Computed values

Crystal, Space group, Functional, Result
monoclinic YCeCl₅, "P2₁/m, monoclinic", r2SCAN+U, 3p-projected electron count per Cl site in the occupied bands 5.4; barycentre of the filled part of the Cl 3p band referenced to the valence band edge E_v -5.25 eV
Ta6MoFe5, Cmmm, r2SCAN, site-resolved magnetic moment (Mo) -0.07 μB
rhombohedral InZnFe₆N₂, "R-3m, rhombohedral", r2SCAN, In quadrupolar coupling constant C_Q (absolute value) 26.8 MHz; frequency of the uppermost In NQR line 4.47 MHz; V_zz(N) 0.94 ×10²¹ V/m²; N-site field-gradient asymmetry parameter 0.00; N quadrupolar coupling constant C_Q (absolute value) 0.462 MHz; frequency of the uppermost N NQR line 0.347 MHz
triclinic In₂Y₂La, "P-1, triclinic", r2SCAN, atomic volume 30.2 Å³/atom
La2Co12As7, P-6, r2SCAN, DOS at E_F 0.44 per eV per atom
orthorhombic TiLiO₂, "Fddd, orthorhombic", r2SCAN+U, formation energy -2.85 eV/atom
CsYBeTe3, Cmcm, r2SCAN+rVV10, effective mass of electrons 0.54 mₑ
tetragonal BiYBa, "I4/mmm, tetragonal", r2SCAN+rVV10, incompressibility 37 GPa
tetragonal ZnNi₂CoN, "P4/mmm, tetragonal", r2SCAN, bare Drude plasma energy 3.10 eV; lowest principal unscreened plasma frequency 2.95 eV; lowest plasmon energy 11.79 eV; solar absorptance of an opaque sample 52 %; T_vis of a 10 nm film 37 %; hyperbolic window width 0.00 eV
trigonal Bi₂Na₃Cl₉, "P321, trigonal", r2SCAN+rVV10, effective mass of electrons 2.40 mₑ
tetragonal MnCuTe₂, "P-4m2, tetragonal", r2SCAN+rVV10, Mn quadrupolar coupling constant C_Q (absolute value) 4.58 MHz; frequency of the uppermost Mn NQR line 1.37 MHz; V_zz(Te) -1.13 ×10²¹ V/m²; Te-site field-gradient asymmetry parameter 0.56
KAgScCl5, C2/c, r2SCAN+rVV10, minimum scandium–chlorine bond distance d_min 2.45 Å; minimum silver–chlorine bond distance d_min 2.54 Å; minimum potassium–chlorine bond distance d_min 3.06 Å
triclinic C₂₂H₃₀N₂O₁₂, "P-1, triclinic", r2SCAN+rVV10, effective mass of electrons 6.00 mₑ
orthorhombic PdTi₄N₂, "Cmcm, orthorhombic", r2SCAN, mean Bader charge on titanium atoms 1.43 e; mean Bader charge on palladium atoms -1.91 e; mean Bader charge on nitrogen atoms -1.90 e
monoclinic InPt₆Ba₂Si, "C2/m, monoclinic", r2SCAN, bandgap calculated with spin–orbit coupling (SOC) 0.00 eV
rhombohedral TaScP₂, "R3m, rhombohedral", r2SCAN, incompressibility 147 GPa
tetragonal ZnRhNiGe, "I-4m2, tetragonal", r2SCAN, mean Ni Bader volume 11.4 Å^3; mean Rh Bader volume 15.9 Å^3; mean Zn Bader volume 10.4 Å^3; mean Ge Bader volume 13.3 Å^3
Y3Mg3Pd2Ag, P-62m, r2SCAN, mean Bader charge on yttrium atoms 1.56 e; mean Bader charge on magnesium atoms 1.28 e; mean Bader charge on palladium atoms -2.77 e; mean Bader charge on silver atoms -2.98 e
orthorhombic La₂GeO₂S₃, "Pnma, orthorhombic", r2SCAN, E_above_hull 0.0 meV per atom; cohesion energy 5.67 eV/atom; mass per unit volume 5.03 g/cm^3
monoclinic TiAgTe₃, "P2₁/m, monoclinic", r2SCAN+rVV10, 5p-projected electron count per Te site in the occupied bands 4.4; occupied Te 5p band center relative to the Fermi level -2.59 eV
tetragonal Co₄MgP₂, "P4₂/mnm, tetragonal", r2SCAN, average spin moment m_s per Co site including the moments it induces 0.69 μB
monoclinic Al₂CuLa₈, "C2/m, monoclinic", r2SCAN, V_zz(Cu) 1.57 ×10²¹ V/m²; Cu-site field-gradient asymmetry parameter 0.76; Cu quadrupolar coupling constant C_Q (absolute value) 8.33 MHz; frequency of the uppermost Cu NQR line 4.55 MHz; V_zz(Al) -1.20 ×10²¹ V/m²; Al-site field-gradient asymmetry parameter 0.61
half-Heusler SnNiTi, "F-43m, cubic", r2SCAN, mean Bader charge on titanium atoms 1.40 e; mean Bader charge on nickel atoms -1.16 e; mean Bader charge on tin atoms -0.24 e
monoclinic PdLi₂NaF₈, "P2/m, monoclinic", r2SCAN, V_zz(Na) -1.18 ×10²¹ V/m²; Na-site field-gradient asymmetry parameter 0.32; Na quadrupolar coupling constant C_Q (absolute value) 2.97 MHz; frequency of the uppermost Na NQR line 1.51 MHz; V_zz(Li) 0.042 ×10²¹ V/m²; Li-site field-gradient asymmetry parameter 0.50